Within DFT (LDA), ordered BaAs$_{0.25}$P$_{2.75}$ (space group P1) (remark: doubtful: it includes the strain energy of another functional's geometry) is found to have an energy of mixing from BaP3 and BaAs3 in the P21/c structure of 2.052 meV/atom.